Computed values

## ZrNiCuAl (#216)
HSE06 results
electronic DOS in a window of about ±0.4 eV centered on the Fermi energy: 0.317 states/eV per atom

## BaV2P2 (#139), Cr at the vanadium position, 1 in 10
LDA results
electronic DOS in a window of about ±0.4 eV centered on the Fermi energy: 0.715 states/eV per atom

## Sr6CuAg5Zn6 (P-62m)
WC results
electronic DOS in a window of about ±0.4 eV centered on the Fermi energy: 0.615 states/eV per atom

## NbVSi (001) surface (#62), 3.9 Å film
N12 results
vacuum work function: 4.09 eV

## Re3SnS4Te4 (#160), neutral vacant S site (next to 2 Re), 24-atom cell, from the pure elements
HSE06 results
remark: doubtful: it includes the strain energy of another functional's geometry
E_f: 2.72 eV

## YPdGa2 (#63), neutral Pd-on-Y antisite, 32-atom cell, from the pure elements
HSE06 results
remark: doubtful: it includes the strain energy of another functional's geometry
E_f: 2.11 eV

## Ti5O2, slab cut parallel to the (001) plane, about 8 Å thick, with Hf for the outermost Ti
PBEsol results
average nearest-neighbor distance ⟨dNN⟩: 2.032 Å
separation of the outermost nuclei along the surface normal: 7.037 Å
substituent–host nearest-neighbor distance in the film: 2.157 Å

## InAl3B2As6 (#1), Ga at the Al position (site 2 of 3), 1 in 6
MACE-MPA-0 (machine-learned potential) results
ΔE_sub: 0.23 eV

## La2CuZn4Ga3 (#21), In at the Zn position (site 3 of 3), 1 in 12
r2SCAN+D3(BJ)-ATM results
remark: doubtful
ΔE_sub: -0.22 eV

## BaSrBiAt (R3m)
HSE06 results
computed largest gap near EF: 1.391 eV
computed occupied-unoccupied gap: 1.391 eV

## SnSb4Se7 (#11), Al at the Sn position, 1 in 4
LDA results
ΔE_sub: -0.06 eV

## TiSn4S7Se3 (P3m1), P substituting for Se (site 1 of 3), 16.7% P
r2SCAN+rVV10 results
remark: doubtful
total magnetic moment per cell: 0.102 μ_B
maximum spin magnetic moment on a single atom: 0.038 μ_B

## La3Cu (100) surface (#44), 5.4 Å film
HSE06 results
computed bandgap energy: 0.00 eV

## CdHg4S2Se3 (100) surface (#119), 8.5 Å film
vdW-DF3-opt1 results
ionization potential (IP): 5.54 eV

## YbAl2Si2 (11-20) surface (#164), 8.3 Å film
PBEsol results
vacuum work function: 3.84 eV

## Hf2CuGe2 (#12)
r²SCAN results
mean atomic volume: 16.7 Å3/atom